Simulation summary

PdPt3 (Pm-3m), (111) surface, 11.4 Å film by LDA (remark: doubtful) → electronic density of states near the Fermi level (within about 0.2 eV) 1.923 states/eV per atom
monoclinic Li₃GaAlInO₆ (Cm, monoclinic) by PBEsol → density ρ 4.867 g/cm3, average distance from each atom to its closest neighbor 1.997 angstrom, unit-cell parameter a 9.791 angstrom, unit-cell edge length b 2.946 angstrom, c-axis lattice parameter 8.627 angstrom, β (conventional cell) 115.8 deg
trigonal MgCdZn₂S₄(112̄0) (P3m1, trigonal), d_slab = 9.8 Å by PBE+D3(BJ) (remark: doubtful: it includes the strain energy of another functional's geometry) → γ_surf 0.58 J m-2
InGa3AlP2As3 (Cm) by PET-OMAD-S (machine-learned potential) → aggregate compressional wave velocity V_P 4.955 km s⁻¹, speed of sound (shear waves, polycrystal) 2.764 km s⁻¹, Debye temperature from elastic wave velocities 323.7 K